Computed values

Task: estimate the HSE result for a Zn-on-Hf substitution (ZnHf) in ordered Hf0.5Zr0.5O2 (Pc, no. 7) (ordered alloy, lowest-energy configuration for each charge state) (remark: a doubtful state; not checked against measurements).
Answer: hydrostatic strain-induced shift in formation energy for charge state q = 0 at ΔV/V = -1.5% 85 meV, hydrostatic strain-induced shift in formation energy for charge state q = 0 at ΔV/V = +1.5% -89 meV, formation energy at -2% (001) biaxial strain relative to the unstrained crystal, q = 0 -16 meV, formation energy at +2% (001) biaxial strain relative to the unstrained crystal, q = 0 -51 meV, ΔE^f (q = 0, σ ∥ [100], ε = -1%) -33 meV and ΔE^f (q = 0, σ ∥ [100], ε = +1%) 26 meV

Q: What does ωB97M-V/SMD//B3LYP-D4 with no outer waters give for [Fe(C2H3N3)(OH)(H2O)4]2+ (solvent: water) (octahedral, sextet, ligand bound by 1 ring N, protonated at ring N; ligand, in any protonation state: 1,2,4-triazole)?
A: The Fe charge in Knizia's intrinsic atomic orbital scheme is 1.90 e, the intrinsic atomic orbital charge on the 1,2,4-triazole ligand is 0.17 e, the hydroxide ligand IAO charge is -0.55 e, the ⟨q_IAO⟩ of the H₂O ligands is 0.12 e, the IAO charge on the most positive H is 0.449 e and the spin population on Fe is 4.30.

Task: estimate the HSE06 ΔSCF on r2SCAN geometries result for an In atom (with a share of the trapped electrons; neighbours O at 2.06, 2.14, 2.20 and 2.28 Å; nearest metal In at 2.74 Å; 3.97 Å from the defect) at interstitial H (charge -1; as a hydroxyl; nearest metals In at 2.6 Å, Ga at 2.7 Å, In at 2.8 Å, In at 2.9 Å and In at 2.9 Å) in a-InGaZnO (In:Ga:Zn = 2:2:1) (remark: not checked against measurements; a learned potential made the glass; the structure isn't a minimum in HSE06; metals trap two of the electrons, and in HSE06 such forms are almost never as stable as charge +1; includes a lasting rearrangement of the glass; without the cell's charged background, about 0.2 eV higher per unit of positive charge).
Answer: ΔEB(In 3d) with respect to the pristine-film In average -0.33 eV

Q: What does PBE0-D3(BJ) give for the gas-phase reaction Ir(hfac)(chd) + H2 → IrH(chd) + Hhfac (chd: 1,3-cyclohexadiene, hfac: hexafluoroacetylacetonato) (remark: not checked against measurements)?
A: The 298 K reaction enthalpy is 169.0 kJ mol⁻¹ and the entropy change of the reaction at 298 K and 1 bar is 83 J/(mol K).

Q: What does r2SCAN+rVV10 give for the reaction O-H* + CoCp(CO)2 → O-Co(CO)2* + CpH (CoCp(CO)2 = dicarbonyl(cyclopentadienyl)cobalt) on amorphous Al2O3 with 7.2 OH per nm² (1.11 nm² cell) (remark: one patch of a glass that a learned potential made; the slab has a lower form)?
A: The d(Co–O) of the new bond in the product is 1.91 angstrom.

Q: What does r²SCAN give for the Ga-Na pair (GaZn–NaZn) in B4 OZn (charge 0, atom: Na with 4 O at 2.16 to 2.21 Å, part of the defect)?
A: The ground-state partial charge on sodium from Bader analysis is 0.84 e.

Q: What does GGA-PBEsol give for Ru(0001) with 25% of its top-layer atoms replaced by Mg (remark: the added element's arrangement is assumed)?
A: The workfunction is 4.54 eV.

Task: estimate the r2SCAN+rVV10 result for the etch step HCl(g) → Cl (on 1 Hf) + H (on 1 O) (HCl splitting its H-Cl bond, starting over Hf and O) on OH-covered m-HfO2(001) with 7.6 nm⁻² bridge-bonded OH (surface area of 1.06 nm² per cell).
Answer: zero-point energy contribution to the adsorption energy prior to reaction 0.06 eV and ZPVE correction to ΔE_rxn (product relative to separated reactants) 0.14 eV

Q: What does r²SCAN give for titanium replacing aluminum at the intrinsic stacking fault on the (111) plane in AlAs (F-43m, no. 216) (q = +1) (remark: not checked against measurements)?
A: The dopant segregation energy at the site closest to the fault plane, taken from the side of the polar fault with the lower dopant energy, negative values meaning segregation is favored is -0.019 eV.

Task: estimate the r2SCAN+rVV10 result for the band of the antisymmetric Si-N stretch of NH bonded to two Si (mixed with the bend of NH bonded to two Si; one mode per cell) at the reacting site after the step N-H* + MoCl5 → N-MoCl4* + HCl on β-Si3N4(0001) with 6.0 NH2 and 6.0 NH per nm² (1.5 nm² cell) (remark: such values missed their lab check in r2SCAN+rVV10; the product may have lower forms; less sure, as it couples to atoms that were held).
Answer: harmonic frequency ω 936 cm-1

Task: estimate the HSE result for a Pt-on-In substitution (PtIn) in ZB AsIn.
Answer: shortest Pt–As bond length, q = +1 2.41 angstrom, displacement of Pt from the lattice site in charge state +1 0.16 angstrom, shortest Pt–As bond length, q = 0 2.44 angstrom and displacement of Pt from the lattice site in charge state 0 0.10 angstrom

Task: estimate the r²SCAN result for Er-substituted m-phase HfO2 (P21/c) with an Er cation fraction of 6.25% and a compensating O-vacancy fraction of 1.56% (in-plane cell vectors of the polar phase's (111) plane scaled by 0% biaxial strain, own orientation of lowest energy, one special quasi-random Hf30Er2O63 cell) (remark: not checked against measurements; the monoclinic phase is strongly distorted).
Answer: direction-averaged clamped-strain static permittivity 24.4, out-of-plane static dielectric constant at constant strain, long axis about 55° and twofold axis about 55° off the film normal, the normal lying in its acute angle 21.9, orientationally averaged ε∞ 4.48, minimum principal value of the static relative permittivity tensor at fixed strain 15.9, intermediate principal static κ at fixed strain 22.7 and greatest principal value of the static relative permittivity tensor at zero strain change 34.6

Q: What does a mean-field microkinetic model on RPBE//rev-vdW-DF2 (worse than guessing on published processes) give for three-step thermal ALD of Al3Ta with TaF5, Al(CH3)3 and H2 pulses, in that order, on Al-terminated Al3Ta(110) (doses: 10 Pa for 2 s then 100 Pa for 10 s then 100 Pa for 10 s, with 5 s purges) (remark: this model missed its lab check; saturation is unsure, as dense layers rebuild the surface; no growth of Al3Ta; that may be false, as this functional puts deposition too far uphill; not yet steady)?
A: The net growth per cycle of aluminum at a deposition temperature of 100 °C is -0.0062 atoms/nm² and the net growth per cycle of tantalum at a deposition temperature of 100 °C is 0.0059 atoms/nm².

Task: estimate the r2SCAN+rVV10 result for the Mo(110) surface carrying 10.7 adsorbed hydrogen atoms per nm², with no termination before adsorption (surface area of 0.84 nm² per cell) (remark: from a provisional projection).
Answer: H-Mo ICOHP (avg.), added H attached to 3 Mo -1.58 eV and average H–Mo ICOBI of added H atoms coordinated to 3 Mo 0.23

Q: What does DFT-LDA give for polar orthorhombic (Pca21) HfO2 with Y on 6.25% of the cation sites and F on 3.12% of the anion sites (fully relaxed Hf30Y2O62F2 supercell, one special quasi-random structure) (remark: not checked against measurements)?
A: The a is 5.198 angstrom, the lattice constant b is 4.995 angstrom and the c is 5.023 angstrom.

Q: What does LAK on r2SCAN geometries give for an O atom (bonded to 1 In, 2 Ga and 1 Zn at 1.86 to 2.33 Å) in am-InGaZnO4 (quenched, defect-free, sample ID 4) (remark: such values missed their lab check; a learned potential made the glass)?
A: The C_Q (e²qQ/h) of ¹⁷O is 3.01 MHz.